First-principles data

Rh2ZnIn (P4/mmm) (biaxial ε∥ = -2%, (110) plane) was studied in DFT (r2SCAN), where its strain along the (110) plane normal equals 1.615 %.
Within DFT (r2SCAN), zirconium monosulfide (P4/nmm) (biaxial ε∥ = -0.8%, (110) plane) is found to have a strain along the (110) plane normal of 0.267 %.
Within DFT-PBEsol, bismuth oxyselenide (I4/mmm) (biaxial ε∥ = +3%, (110) plane) is found to have a strain along the (110) plane normal of -1.647 %.
Ti3MoCuNi (I4/mmm) (biaxial ε∥ = +2%, (110) plane) was studied in DFT (r2SCAN), where its strain along the (110) plane normal equals -2.238 %.
chalcopyrite silver aluminum disulfide (biaxial ε∥ = +1.2%, (110) plane) was studied in DFT (r2SCAN), where its strain along the (110) plane normal equals -1.133 %.
Within DFT-PBEsol, GaBP2 (P-4m2) (+2.4% biaxial strain in the (110) plane) is found to have a strain along the (110) plane normal of -1.907 %.
Within DFT (r2SCAN), alpha-TeO2 (P41212) (-1% biaxial strain in the (110) plane) is found to have a strain along the (110) plane normal of 0.079 %.
Within DFT (r2SCAN), MgAg2Cu (I4/mmm) (-1.2% biaxial strain in the (110) plane) is found to have a strain along the (110) plane normal of 1.267 %.
Within DFT (r2SCAN), beta-beryllia (biaxial ε∥ = -2%, (110) plane) is found to have a strain along the (110) plane normal of 1.055 %.
Within DFT (r2SCAN), Ta2Pb (I4/mmm) (biaxial ε∥ = -3.6%, (110) plane) is found to have a strain along the (110) plane normal of 2.387 %.
Within DFT (r2SCAN), Al2SnSe (I-42d) (biaxial ε∥ = +1%, (110) plane) is found to have a strain along the (110) plane normal of -0.556 %.
Within hybrid DFT (HSE06), ZnSiN2 (I-42d) (+2% biaxial strain in the (110) plane) is found to have a strain along the (110) plane normal of -1.134 %.